Calculated properties

* W3MoS4Te4, sheet: PBE (remark: doubtful: the cell and its end members may not have kept one structure) mixing energy relative to isostructural WSTe and MoSTe sheets -2.090 meV atom⁻¹
* WMo3S4Te4, sheet: Stillinger-Weber (force field) (remark: doubtful: the cell and its end members may not have kept one structure) mixing energy relative to isostructural WSTe and MoSTe sheets 0.049 meV atom⁻¹